Cs2NpBr5Cl (I4mm, No. 107)
functional: r²SCAN+rVV10
volume: 36.0 A^3/atom

Cu2NiSn (Pmmn, No. 59)
functional: r²SCAN
Ni quadrupolar coupling constant CQ (absolute value): 9.51 MHz
highest Ni NQR frequency: 5.02 MHz
EFG Vzz (Sn): 4.05 ×10²¹ V/m²
tin electric field gradient (EFG) asymmetry parameter: 0.02

Li4ZnH6 (Cc, No. 9)
functional: r²SCAN shifted to the HSE06 gap
direct absorption onset at α = 1 μm⁻¹: 5.52 eV
calculated absorption edge offset above Eg: 0.34 eV
direct absorption onset at α = 10 μm⁻¹: 5.70 eV
optical absorption coefficient for vertical transitions at a wavelength of 589 nm: 0.00 per μm
ideal PCE at 0.5 μm absorber thickness (direct transitions only): 0.0 %

CuAuZn2 (P4/mmm, No. 123)
functional: r²SCAN
bulk modulus: 134 GPa